First-principles data

Crystal; Symmetry; Functional; Bulk modulus B [GPa]
Ba2BiAlO6; Fm-3m, #225; r²SCAN; 146
Ba2NiFe10Sn2O22; P-3m1, #164; r2SCAN+U; 147
NaBrO2·3H2O; P-1, #2; r2SCAN+rVV10; 22
KCr3O8; C2/m, #12; r2SCAN+U; 34
C6H6AgBF4N4; Pc, #7; r2SCAN+rVV10; 17
NiInCr4Se8; F-43m, #216; r²SCAN; 73
TiIr2Pd; P4/mmm, #123; r²SCAN; 279
Mn7P4; P-6m2, #187; r²SCAN; 123
VTe3; P21/m; r2SCAN+rVV10; 21
BaCo2GeP; I4mm; r²SCAN; 86
Ba2SnSe3F2; Pnma, #62; r2SCAN+rVV10; 43
TaIr3Al2; P4/mmm, #123; r²SCAN; 270
Fe7Ni; Im-3m, #229; r²SCAN; 193
C5H5Cs; Pnma, #62; r2SCAN+rVV10; 13
TiCrCo2; P4/mmm, #123; r²SCAN; 182
Ta2GeC; R3m, #160; r²SCAN; 229